First-principles data

Q: What does r²SCAN give for Ba$_{2}$MgPtO$_{6}$ [Fm$\bar{3}$m, cubic]?
A: The states at the Fermi level is 0.29 per eV per atom.

Q: What does r²SCAN give for BaRh$_{6}$Bi$_{4}$ [P$\bar{6}$m2, hexagonal]?
A: The unscreened plasma energy of free electrons is 2.78 eV, the least unscreened plasma energy over polarisations is 2.64 eV, the lowest plasmon is 13.55 eV, the sunlight absorbed by an opaque piece is 45 %, the daylight through a 10 nm film is 23 % and the width of hyperbolic range is 0.00 eV.